Calculated properties

Mg$_4$Pb$_2$I$_{11}$Br (space group Pm) | PBE+D3(BJ) | ΔH$_{mix}$ relative to PbMg$_2$I$_6$ (R3m) and PbMg$_2$Br$_6$ (R3m) 1.709 meV per atom